Simulation summary

## gas-phase ion-pair formation e⁻ + InCl(OtBu) → In(OtBu)⁺ + Cl⁻ + e⁻
B2GP-PLYP-D3(BJ)//ωB97X-D3(BJ) results
remark: not checked against measurements
0 K thermochemical threshold energy: 6.69 eV

## reaction HONO(g) + e⁻ → NO2(g) + H⁻(g), parent molecule: nitrous acid
PBE0-D3(BJ)//ωB97X-D3(BJ) results
remark: not checked against measurements
0 K thermochemical threshold energy: 2.45 eV

## gas-phase dissociative electron attachment e⁻ + AlCl(NMe2)2 → Al(NMe2)2⁻ + Cl
B2GP-PLYP-D3(BJ)//ωB97X-D3(BJ) results
remark: not checked against measurements
0 K thermochemical threshold energy: 4.14 eV

## gas-phase dissociative electron attachment e⁻ + TaCl(OEt) → TaCl⁻ + OEt
r²SCAN-D4//ωB97X-D3(BJ) results
remark: not checked against measurements; a ground state's spin is unsure; a structure keeps a stray imaginary mode
0 K thermochemical threshold energy: 4.29 eV

## gas-phase ion-pair dissociation e⁻ + AlH3(C2H4) → AlH2(C2H4)⁺ + H⁻ + e⁻
PBE0-D3(BJ)//ωB97X-D3(BJ) results
remark: not checked against measurements
0 K thermochemical threshold energy: 8.96 eV

## gas-phase dissociative ionization e⁻ + Si(OMe)3(OiPr) → Si(OMe)3⁺ + OiPr + 2 e⁻
PBE0-D3(BJ)//ωB97X-D3(BJ) results
remark: not checked against measurements
0 K thermochemical threshold energy: 11.29 eV

## the gas-phase ion-pair formation e⁻ + RuH(CO)4 → Ru(CO)4⁺ + H⁻ + e⁻
B2GP-PLYP-D3(BJ)//ωB97X-D3(BJ) results
remark: not checked against measurements
0 K thermochemical threshold energy: 9.40 eV

## the gas-phase dissociative ionization e⁻ + AsCl2(NHMe) → AsCl(NHMe)⁺ + Cl + 2 e⁻
B2GP-PLYP-D3(BJ)//ωB97X-D3(BJ) results
remark: not checked against measurements
0 K thermochemical threshold energy: 10.28 eV

## gas-phase dissociative ionization e⁻ + Hf(NMe2)(OMe) → Hf(OMe)⁺ + NMe2 + 2 e⁻
CCSD(T)//ωB97X-D3(BJ) results
remark: not checked against measurements; spin-contaminated
0 K thermochemical threshold energy: 10.11 eV

## gas-phase dissociative electron attachment e⁻ + GaH3(SMe2) → GaH2(SMe2) + H⁻
r²SCAN-D4//ωB97X-D3(BJ) results
remark: not checked against measurements
0 K thermochemical threshold energy: 2.70 eV

## the gas-phase dissociative electron attachment e⁻ + Ir(allyl)(CO) → Ir(CO)⁻ + allyl
PBE0-D3(BJ)//ωB97X-D3(BJ) results
remark: not checked against measurements
0 K thermochemical threshold energy: 1.77 eV

## dissociative electron attachment to gas-phase TeH(vinyl) yielding TeH⁻ and neutral C2H3
ωB97M-V//ωB97X-D3(BJ) results
remark: not checked against measurements
0 K thermochemical threshold energy: 0.58 eV

## the gas-phase dissociative electron attachment e⁻ + In(MeCp)Me → In(MeCp) + CH3⁻
PBE0-D3(BJ)//ωB97X-D3(BJ) results
remark: not checked against measurements
0 K thermochemical threshold energy: 0.34 eV

## gas-phase dissociative ionization e⁻ + AlCl2(NEtMe) → AlCl2⁺ + NEtMe + 2 e⁻
r²SCAN-D4//ωB97X-D3(BJ) results
remark: not checked against measurements
0 K thermochemical threshold energy: 11.61 eV

## reaction InClI2(g) + e⁻ → InClI(g) + I⁻(g)
B2GP-PLYP-D3(BJ)//ωB97X-D3(BJ) results
remark: not checked against measurements
0 K thermochemical threshold energy: -0.32 eV

## electron-attachment-induced CO loss from gas-phase CoH(CO)4 giving CoH(CO)3⁻
B2GP-PLYP-D3(BJ)//ωB97X-D3(BJ) results
remark: not checked against measurements; the double hybrid and the other functionals disagree; spin-contaminated
0 K thermochemical threshold energy: 1.56 eV

## process e⁻ + CF3CH2OCF2CHF2 → CHF2CF2O + CF3CH2⁻ (dissociative attachment, gas phase), parent molecule: 1,1,2,2-tetrafluoroethyl 2,2,2-trifluoroethyl ether
ωB97M-V//ωB97X-D3(BJ) results
remark: not checked against measurements
0 K thermochemical threshold energy: 2.43 eV

## gas-phase dissociative electron attachment e⁻ + GeMe2Cl2 → GeMe2Cl⁻ + Cl
r²SCAN-D4//ωB97X-D3(BJ) results
remark: not checked against measurements
0 K thermochemical threshold energy: 2.30 eV

## electron-impact cracking of TiF3(NH2) gas to TiF3⁺ + NH2 + 2e⁻
CCSD(T)//ωB97X-D3(BJ) results
remark: not checked against measurements
0 K thermochemical threshold energy: 13.02 eV

## reaction SbCl3(PH3)(g) + e⁻ → SbCl2(PH3)(g) + Cl⁻(g)
ωB97M-V//ωB97X-D3(BJ) results
remark: not checked against measurements
0 K thermochemical threshold energy: -0.22 eV

## gas-phase DI channel e⁻ + AsBr3 → 2e⁻ + AsBr2⁺ + Br
CCSD(T)//ωB97X-D3(BJ) results
remark: not checked against measurements
0 K thermochemical threshold energy: 10.86 eV

## dipolar dissociation (DD) channel e⁻ + Ta(OH)3 → [OH]⁻ + [Ta(OH)2]⁺ + e⁻ (gas phase)
CCSD(T)//ωB97X-D3(BJ) results
remark: not checked against measurements; a ground state's spin is unsure
0 K thermochemical threshold energy: 10.57 eV

## gas-phase dissociative electron attachment e⁻ + InCl(NMe3) → In(NMe3)⁻ + Cl
B2GP-PLYP-D3(BJ)//ωB97X-D3(BJ) results
remark: not checked against measurements
0 K thermochemical threshold energy: 4.61 eV

## the gas-phase dissociative electron attachment e⁻ + CoCl2(NHMe2) → CoCl(NHMe2)⁻ (as loosely held pieces) + Cl
PBE0-D3(BJ)//ωB97X-D3(BJ) results
remark: not checked against measurements
0 K thermochemical threshold energy: 3.78 eV